{"compound": "zirconium(IV) oxide", "space_group": "P42/nmc, no. 137", "system": "Cu_Zr defect, substituted fraction x = 1/8", "method": "DFT (PBEsol)", "total spin moment per cell [Bohr magnetons]": 1, "largest single-site spin moment (m_max) [Bohr magnetons]": 0.323}
{"compound": "cotunnite (plumbous chloride)", "space_group": "Pnma, no. 62", "system": "Sb_Pb defect, 12.5% Sb substitution", "method": "DFT (r2SCAN)", "total spin moment per cell [Bohr magnetons]": 0.999, "largest single-site spin moment (m_max) [Bohr magnetons]": 0.364}
{"compound": "Ga2AlN3", "space_group": "P3m1", "system": "neutral Al vacancy (site 2 of 2), 48-atom cell", "method": "WC", "remark": "doubtful", "total spin moment per cell [Bohr magnetons]": 2.985}
{"compound": "Al2GeSiO7", "space_group": "Cm, no. 8", "system": "Fe_Si defect, substituted fraction x = 1/4", "method": "r2SCAN+rVV10", "total spin moment per cell [Bohr magnetons]": 4, "largest single-site spin moment (m_max) [Bohr magnetons]": 2.834}
{"compound": "Li2SrGeS4", "space_group": "I-42m, no. 121", "system": "Cl_S defect, +0.8% equibiaxial strain parallel to (001), Cl doping level 25%", "method": "LDA (VWN)", "remark": "doubtful: the moment doesn't fit the electron count, so bands are partly filled on this k-mesh", "total spin moment per cell [Bohr magnetons]": 0.847, "largest single-site spin moment (m_max) [Bohr magnetons]": 0.170}
{"compound": "NaH2N", "space_group": "Fddd, no. 70", "system": "C_N defect, substituted fraction x = 1/8", "method": "AM05", "total spin moment per cell [Bohr magnetons]": 0.999, "largest single-site spin moment (m_max) [Bohr magnetons]": 0.393}
{"compound": "Sr2HfTiO6", "space_group": "I4/m, no. 87", "system": "Ta_Hf defect, substituted fraction x = 1/4", "method": "revPBE", "remark": "doubtful", "total spin moment per cell [Bohr magnetons]": 0.260, "largest single-site spin moment (m_max) [Bohr magnetons]": 0.046}
{"compound": "hafnium zirconate", "space_group": "P-4m2, no. 115", "system": "V_Zr^× defect, biaxially strained by +2.4% in the (001) plane, cell of 24 atoms", "method": "DFT (PBE)", "total spin moment per cell [Bohr magnetons]": 4}
{"compound": "α-hafnium nitride bromide", "system": "N_Br^× defect, 24-atom supercell", "method": "optB88-vdW", "total spin moment per cell [Bohr magnetons]": 2, "largest single-site spin moment (m_max) [Bohr magnetons]": 1.452}
{"compound": "vacancy-ordered double perovskite cesium hexaiodoplatinate(IV)", "system": "Pt_i^× defect, 36-atom supercell", "method": "DFT (PBEsol)", "remark": "doubtful", "total spin moment per cell [Bohr magnetons]": 0.246, "largest single-site spin moment (m_max) [Bohr magnetons]": 0.032}
{"compound": "Mg2CdZnO4", "space_group": "P4/mmm, no. 123", "system": "P_O defect (next to 2 Cd and 4 Mg), substituted fraction x = 1/16", "method": "DFT (PBEsol)", "remark": "doubtful", "total spin moment per cell [Bohr magnetons]": 0.259, "largest single-site spin moment (m_max) [Bohr magnetons]": 0.048}
{"compound": "zinc blende indium monoarsenide", "system": "Mg_In defect, 25% Mg substitution", "method": "RPBE", "remark": "doubtful: a missing or small moment may come from starting with too little spin, or none", "total spin moment per cell [Bohr magnetons]": 0.000, "largest single-site spin moment (m_max) [Bohr magnetons]": 0.000}
{"compound": "HfTi3O8", "space_group": "P-4m2, no. 115", "system": "V_Hf^× defect, 48-atom supercell", "method": "RPBE", "total spin moment per cell [Bohr magnetons]": 3.946, "largest single-site spin moment (m_max) [Bohr magnetons]": 0.739}
{"compound": "Fe2PtPd", "space_group": "Cmmm", "system": "Au substituting for Pd, 12.5% Au", "method": "DFT-LDA", "remark": "doubtful: differences from other cells or methods may come from unequal k-meshes, smearings or other settings", "total spin moment per cell [Bohr magnetons]": 51.56, "largest single-site spin moment (m_max) [Bohr magnetons]": 2.830}
{"compound": "spinel magnesium indate", "space_group": "Fd-3m, no. 227", "system": "V_Mg^× defect, 28-atom supercell", "method": "r2SCAN+D4", "total spin moment per cell [Bohr magnetons]": 2, "largest single-site spin moment (m_max) [Bohr magnetons]": 0.456}
{"compound": "Sn4S5Se3", "space_group": "R3m", "system": "Ga substituting for Sn (next to 4 S and 2 Se), 12.5% Ga", "method": "DFT (r2SCAN)", "remark": "doubtful", "total spin moment per cell [Bohr magnetons]": 0.998, "largest single-site spin moment (m_max) [Bohr magnetons]": 0.187}
{"compound": "SiGe5N8", "space_group": "I-4, no. 82", "system": "V_Ge^× defect (site 1 of 2), 28-atom supercell", "method": "optB86b-vdW", "total spin moment per cell [Bohr magnetons]": 4.001, "largest single-site spin moment (m_max) [Bohr magnetons]": 0.484}
{"compound": "Si3Ge2Sn", "space_group": "P3m1, no. 156", "system": "V_Ge^× defect (site 1 of 2), 24-atom supercell", "method": "DFT (r2SCAN)", "remark": "doubtful", "total spin moment per cell [Bohr magnetons]": 0.444, "largest single-site spin moment (m_max) [Bohr magnetons]": 0.100}
{"compound": "α-Al2O3", "space_group": "R-3c", "system": "N substituting for O, 1 in 24", "method": "DFT (PBE)", "total spin moment per cell [Bohr magnetons]": 1, "largest single-site spin moment (m_max) [Bohr magnetons]": 0.646}
{"compound": "Ga6P5As", "space_group": "Cm, no. 8", "system": "V_Ga^× defect (site 6 of 6), 36-atom supercell", "method": "PBE+D3(BJ)", "remark": "doubtful", "total spin moment per cell [Bohr magnetons]": 0.321, "largest single-site spin moment (m_max) [Bohr magnetons]": 0.033}
{"compound": "Al2GaNP2", "space_group": "P3m1, no. 156", "system": "Ge_Ga defect, substituted fraction x = 1/4", "method": "hybrid DFT (HSE06)", "remark": "doubtful", "total spin moment per cell [Bohr magnetons]": 0.500, "largest single-site spin moment (m_max) [Bohr magnetons]": 0.085}
{"compound": "CsRbFCl", "space_group": "P4mm, no. 99", "system": "V_Cl^× defect, 32-atom supercell", "method": "DFT (r2SCAN)", "total spin moment per cell [Bohr magnetons]": 1, "largest single-site spin moment (m_max) [Bohr magnetons]": 0.016}
{"compound": "K4I3Cl", "space_group": "Pm-3m, no. 221", "system": "V_Cl^× defect, 32-atom supercell", "method": "DFT (PBE)", "remark": "doubtful: the moment doesn't fit the electron count, so bands are partly filled on this k-mesh", "total spin moment per cell [Bohr magnetons]": 0.750, "largest single-site spin moment (m_max) [Bohr magnetons]": 0.003}
{"compound": "Mo2SSe3", "space_group": "P-1, no. 2", "system": "Mo_i^× defect, 24-atom supercell", "method": "optB88-vdW", "remark": "doubtful: the moment doesn't fit the electron count, so bands are partly filled on this k-mesh", "total spin moment per cell [Bohr magnetons]": 4.115, "largest single-site spin moment (m_max) [Bohr magnetons]": 2.543}